DFT results

Q: What does r²SCAN+U give for Cu2YbSr2O4Cl2 [No. 139]?
A: The volume is 15.5 Å³ per atom.

Q: What does DFT (r2SCAN) give for Pd4CaSrGe2 [No. 187]?
A: The volume is 20.7 Å³ per atom.

Task: estimate the DFT (r2SCAN) result for Cu12Sc [No. 139].
Answer: volume 12.5 Å³ per atom

Task: estimate the DFT (r2SCAN) result for Y3CoAl3 [C2/m].
Answer: volume 22.2 Å³ per atom

Task: estimate the r²SCAN+rVV10 result for AuAsTe2 [No. 3].
Answer: volume 30.1 Å³ per atom

Q: What does DFT (r2SCAN) give for Mn5Ta4Ti [No. 123]?
A: The volume is 13.9 Å³ per atom.

Q: What does DFT (r2SCAN) give for La3Mg3Ir2Pt [P-62m]?
A: The volume is 22.7 Å³ per atom.

Task: estimate the DFT (r2SCAN) result for VNi2Ge [No. 123].
Answer: volume 12.1 Å³ per atom

Q: What does DFT (r2SCAN) give for NpK2RbF6 [No. 14]?
A: The volume is 20.8 Å³ per atom.

Task: estimate the DFT (r2SCAN) result for NiHf2GeSi [No. 12].
Answer: volume 15.9 Å³ per atom

Q: What does DFT (r2SCAN) give for Mg2CuZn2 [Cmc21]?
A: The volume is 16.3 Å³ per atom.

Q: What does r²SCAN+U+rVV10 give for MnH2Cl2 [No. 12]?
A: The volume is 19.2 Å³ per atom.

Q: What does DFT (r2SCAN) give for Al2Ag3Mg3 [No. 71]?
A: The volume is 17.7 Å³ per atom.

Task: estimate the DFT (r2SCAN) result for GaIr3Ca2 [No. 166].
Answer: volume 17.8 Å³ per atom

Task: estimate the r²SCAN+rVV10 result for Bi4Pd2Sr3 [No. 12].
Answer: volume 30.7 Å³ per atom

Task: estimate the DFT (r2SCAN) result for Y5Zn3 [P4/mmm].
Answer: volume 25.4 Å³ per atom